{"formula": "La2Pd3GaAs4", "sg": "P-4m2, no. 115", "xc": "r2SCAN", "ρ_calc [g/cm³]": 7.95}
{"formula": "Ag2GeF6", "sg": "P21/c", "xc": "r2SCAN", "ρ_calc [g/cm³]": 5.57}
{"formula": "InCr3VTe8", "sg": "R3m", "xc": "r2SCAN+rVV10", "ρ_calc [g/cm³]": 6.12}
{"formula": "La3Co", "sg": "Cmcm, no. 63", "xc": "r2SCAN", "ρ_calc [g/cm³]": 6.45}